First-principles data

compound, system, method, remark, result
hydroxylated α-cristobalite SiO2(101) with 4.9 single silanols per nm², "reaction O-SiMe3* + N2O → O-SiMe2(OMe)* + N2 (oxidant's insertion; following O-H* + SiMe3(NMe2) → O-SiMe3* + HNMe2; the grafted Si is bonded to one O of the surface), 1.63 nm² surface cell", ωB97M-V//r2SCAN+rVV10, not checked against measurements, "activation barrier from the adsorbed state 2.77 eV; saddle-point energy relative to the separated reactants 2.45 eV; ΔE‡_rev (adsorbed products) 6.22 eV; energetic span δE, max(Ej − Ei) with state j after state i, desorption included 2.77 eV"
"Si(100)-(2×1), with one Cl on each dimer atom", "etch step (*Si)GeCl3 → *SiCl + GeCl2(g) (GeCl2 leaving; once the site has reacted with 2 Cl2; Ge in place of the reacting Si atom), 1.18 nm² cell", rev-vdW-DF2//r2SCAN+rVV10, r2SCAN+rVV10 missed its lab check on barriers; includes the strain of a crowded layer, "forward barrier measured from an intermediate 0.26 eV; barrier for the reverse step, starting from the adsorbed products 1.00 eV; highest overall barrier between any state and a later state, with the desorption step counted 0.32 eV"